C(100) (Fd-3m)/Rh(100) (Fm-3m) stack
functional: r2SCAN+rVV10
remark: this method missed its lab check
normal component of the film's electronic dielectric tensor: 5.88

Zn(0001)/lithiophosphate-structured Li3PO4(110)
functional: r2SCAN+rVV10
interfacial distance: 2.53 Å

Pbcm CaNb2O4(010) on Ibam SiSe2(100)
functional: r2SCAN+rVV10
work of separation per unit area: 0.48 J/m^2
minimum interfacial distance: 2.99 Å
interface dipole: -1.39 eV

Pnma NiSi(111) on P63/mmc MoTe2(0001)
functional: r2SCAN+rVV10 with HSE06 band edges
remark: this method failed a lab check: a barrier's change between two metals on one substrate
Schottky barrier to the conduction band: 0.37 eV
Schottky barrier to the valence band: 0.84 eV

Pnma SrRuO3(010) on I41/a BaMoO4(001)
functional: r2SCAN+rVV10
remark: this method failed a lab check: work of separation
work of separation per unit area: 1.53 J/m^2

BaS(100) (Fm-3m)/YInO3(10-10) (P63cm) stack
functional: r2SCAN+rVV10
work of separation per unit area: 1.56 J/m^2
minimum interfacial distance: 2.59 Å
interface dipole: -0.64 eV

junction between Al0.875Ga0.125As0.875P0.125 and Ga0.6875Al0.3125As, (110) orientation, at the in-plane lattice constant of GaAs
functional: HSE06+SOC
conduction band discontinuity ΔEc (positive if higher in Ga0.6875Al0.3125As): 0.121 eV
valence band discontinuity ΔEv (positive if higher in Al0.875Ga0.125As0.875P0.125): -0.382 eV
theoretical bandgap of Al0.875Ga0.125As0.875P0.125: 1.980 eV
theoretical bandgap of Ga0.6875Al0.3125As: 1.719 eV

TiN(001) on TiO2(101) (rutile structure)
functional: r2SCAN+rVV10
remark: this method failed a lab check: a work of adhesion's change between two substrates
interface separation energy: 1.14 J/m^2
Wad (capped at 2γ_metal): 1.14 J/m^2
contact angle θ: 111 deg

Ni3P(100) (I-4)/InGaAs2(100) (P-4m2) [zincblende (110)] stack
functional: r2SCAN+rVV10 with HSE06 band edges
remark: this method failed a lab check: a barrier's change between two metals on one substrate
Schottky barrier to the conduction band: 0.16 eV
Schottky barrier to the valence band: 0.40 eV

junction between Ge and Ge0.65625Si0.34375, (110) orientation, at the in-plane lattice constant of Ge
functional: HSE06+SOC
conduction band discontinuity ΔEc (positive if higher in Ge0.65625Si0.34375): -0.037 eV
valence band discontinuity ΔEv (positive if higher in Ge): 0.223 eV
theoretical bandgap of Ge: 0.716 eV
theoretical bandgap of Ge0.65625Si0.34375: 0.902 eV

GeTe(11-20) (R3m)/Gd2O3(110) (Ia-3) stack
functional: r2SCAN+rVV10
work of separation per unit area: 0.80 J/m^2
minimum interfacial distance: 1.85 Å
interface dipole: 2.07 eV

Mo3B2(201) (P4/mbm)/Y3Al5O12(110) (Ia-3d) stack
functional: r2SCAN+rVV10 with HSE06 band edges
remark: this method failed a lab check: a barrier's change between two metals on one substrate
Schottky barrier to the conduction band: 1.78 eV
Schottky barrier to the valence band: 4.47 eV

junction between MgSe0.375S0.625 and CdTe0.3125S0.6875, (001) orientation, at the in-plane lattice constant of InP
functional: HSE06+SOC
conduction band discontinuity ΔEc (positive if higher in CdTe0.3125S0.6875): -1.255 eV
valence band discontinuity ΔEv (positive if higher in MgSe0.375S0.625): -1.426 eV
theoretical bandgap of MgSe0.375S0.625: 3.826 eV
theoretical bandgap of CdTe0.3125S0.6875: 1.145 eV

Zn(0001)/monoclinic tungsten trioxide-structured WO3(001)
functional: r2SCAN+rVV10
remark: this method failed its lab check
interface separation energy: 0.57 J/m^2
Wad (capped at 2γ_metal): 0.57 J/m^2
contact angle θ: 91 deg

Cu(001) on SnO2(101) (rutile structure)
functional: r2SCAN+rVV10
remark: this method failed a lab check: a work of adhesion's change between two substrates
interface separation energy: 1.90 J/m^2
Wad (capped at 2γ_metal): 1.90 J/m^2
contact angle θ: 93 deg

two-layer Cu2As4S3Cl2 slab
functional: r2SCAN+rVV10
remark: this method failed a lab check: normal stiffness
kn: 63.6 GPa/nm

film of Mo2S3 on AlGaN2(000-1)
functional: r2SCAN with HSE06 band edges
remark: this method failed its lab check
Schottky barrier to the conduction band: 2.81 eV
Schottky barrier to the valence band: 1.37 eV

K2O(111) (Fm-3m)/InSbS3(001) (Pnma) stack
functional: r2SCAN+rVV10
work of separation per unit area: 0.31 J/m^2
minimum interfacial distance: 3.20 Å
interface dipole: -2.10 eV

AlRe gate electrode on SiO2
functional: r2SCAN
remark: a learned potential made the glass
WF_eff: 3.755 eV
electrode work function (WF) after interface cleavage: 4.183 eV
unrelaxed Wad: 0.742 J/m^2

CoAl(110) on N-ended Ta2N(−12−11) (ε-Fe2N structure)
functional: r2SCAN+rVV10
interface separation energy: 3.63 J/m^2
Wad (capped at 2γ_metal): 3.63 J/m^2
contact angle θ: 69 deg
interfacial distance: 1.41 Å

ZnTe(110) (F-43m)/BiInO3(010) (Pna21) stack
functional: r2SCAN+rVV10
work of separation per unit area: 1.02 J/m^2
minimum interfacial distance: 1.94 Å
interface dipole: 0.32 eV

In2Si2O7(110) (C2/m)/HfSe2(0001) (P-3m1) heterojunction
functional: r2SCAN+rVV10 with HSE06 band edges
valence band discontinuity ΔEv (positive if higher in In2Si2O7): -2.26 eV
conduction band discontinuity ΔEc (positive if higher in In2Si2O7): 1.52 eV

R-3c Ti2O3(01-12) on P-4m2 Si3Ge(112) [diamond structure (110)]
functional: r2SCAN+rVV10 with HSE06 band edges
remark: this method failed a lab check: a barrier's change between two metals on one substrate
Schottky barrier to the conduction band: 0.35 eV
Schottky barrier to the valence band: 0.47 eV

largely disordered AuCa gate electrode on HfSiO4, with 2 O/nm² at the interface
functional: r2SCAN
remark: a learned potential made the glass
electrode work function (WF) after interface cleavage: 2.785 eV
unrelaxed Wad: 2.446 J/m^2